Computed values

Calculations on HfTiGe2O8 in I-4 with optB88-vdW (remark: doubtful: it includes the strain energy of another functional's geometry) yield a HfGeO4–TiGeO4 mixing energy (I41/a endmembers as reference) of 12.12 meV per atom.